DFT results

Calculations on RbAuTe (space group Cmcm) with HSEsol yield a ΔHf of -0.69 eV atom⁻¹.
With r2SCAN, we obtain for magnesium metaborate (space group C2221) a ΔHf of -2.68 eV atom⁻¹.